Calculated properties

## polar orthorhombic (Pca21) HfO2 with Ce on 12.5% of the cation sites, clamped to the polar phase's (001) plane at 0% biaxial strain, in its own lowest orientation, one quasi-random Hf28Ce4O64 cell
r2SCAN+rVV10 results
effective number of nearest neighbors of Ce: 6.7
d_mean(Ce), bond length: 2.268 Å
effective number of nearest neighbors of Hf: 6.8
d_mean(Hf), bond length: 2.136 Å
effective number of nearest neighbors of O: 3.4
d_mean(O), bond length: 2.146 Å